Within HSEsol, Ag2PdCl4 (space group C2/m) is found to have a net moment of 0.0 μB/atom.
cubic Na3Sb (space group Fm-3m) was studied in DFT-r2SCAN, where its net moment equals 0.0 μB/atom.
TaNiPt (space group P3112) was studied in DFT-r2SCAN, where its net moment equals 0.0 μB/atom.
LiAl2SbN4 (space group Pc) was studied in r2SCAN+rVV10, where its net moment equals 0.0 μB/atom.
Within r2SCAN+rVV10, Cs2(OH)2·H2O (space group Pmm2) is found to have a net moment of 0.0 μB/atom.
Within rev-vdW-DF2, CaY2Br6 (space group C2/m) is found to have a net moment of 0.0 μB/atom.
Within r2SCAN+rVV10, UNbO4(OH)2 (space group Cm) is found to have a net moment of 0.0 μB/atom.
CoVO3 (space group Pnma) was studied in DFT-r2SCAN, where its net moment equals 0.0 μB/atom.
Within DFT-r2SCAN, Na2MgTl6 (space group P63/mcm) is found to have a net moment of 0.0 μB/atom.
Within DFT-PBE, Cs2TlIn2 (space group I4/mmm) is found to have a net moment of 0.0 μB/atom.
CaSc2Ge2 (space group I4/mmm) was studied in DFT-r2SCAN, where its net moment equals 0.0 μB/atom.
Within DFT-r2SCAN, NiCoMn2Se4 (space group I-4) is found to have a net moment of 0.6 μB/atom.